Calculated properties

[PBE+D3(BJ)] HfZrS3Se (#8), two-dimensional crystal, 1L: formation energy per atom = -1.51 eV/atom
[PBE] BaSrHfTiO6 (F-43m): formation energy per atom = -3.19 eV/atom
[vdW-DF-C09] α-SnO (#129), two-dimensional crystal, 1L: formation energy per atom = -1.27 eV/atom
[PET-OMat-S (machine-learned potential)] Sn2Si3C4Ge (#156): formation energy per atom = 0.46 eV/atom
[PBE] In3Al2As2P3 (Cm): formation energy per atom = -0.35 eV/atom
[PET-MAD-S 1.6+D3(BJ) (machine-learned potential)] SnGeS2Se2 (#12), two-dimensional crystal, 1L: formation energy per atom = -0.28 eV/atom
[rev-vdW-DF2] CrGaS2Br2 (#25), two-dimensional crystal, 1L: formation energy per atom = -0.80 eV/atom
[LDA] Mo3Se2S4 (P1): formation energy per atom = -0.97 eV/atom
[PBE+rVV10L] TaNb2Ge6 (#21) (remark: doubtful: it includes the strain energy of another functional's geometry): formation energy per atom = -0.36 eV/atom
[PBEsol] Pb6SeSTe4 (Cmmm): formation energy per atom = -0.40 eV/atom
[PBEsol] P2TaNbO8 (#71): formation energy per atom = -2.09 eV/atom
[PBEsol] Zn3S2Se (#8): formation energy per atom = -0.77 eV/atom
[PBEsol] CaTiO2Te (#156) (remark: doubtful: it includes the strain energy of another functional's geometry): formation energy per atom = -2.35 eV/atom
[PBE+D2] CdV2O6 (C2/m) (remark: doubtful: it includes the strain energy of another functional's geometry): formation energy per atom = -2.11 eV/atom
[revPBE] ZrHf3O8 (#65) (remark: doubtful: it includes the strain energy of another functional's geometry): formation energy per atom = -3.34 eV/atom
[LDA] Sn2PbGe5Te2Se6 (#8) (remark: doubtful: it includes the strain energy of another functional's geometry): formation energy per atom = -0.19 eV/atom